Simulation summary

Task: estimate the r2SCAN meta-GGA result for KBa<sub>2</sub>Mn<sub>2</sub>As<sub>3</sub> [Cmcm].
Answer: B<sub>0</sub> 34 GPa

Q: What does r2SCAN meta-GGA give for ordered W<sub>0.5</sub>Mo<sub>0.5</sub> [Fd-3m]?
A: The B<sub>0</sub> is 298 GPa.

Q: What does r2SCAN meta-GGA give for Mn<sub>3</sub>Fe<sub>3</sub>Ge<sub>2</sub>B [P-62m]?
A: The B<sub>0</sub> is 155 GPa.

Task: estimate the r2SCAN meta-GGA result for K3DyF6 [P-3m1].
Answer: B<sub>0</sub> 44 GPa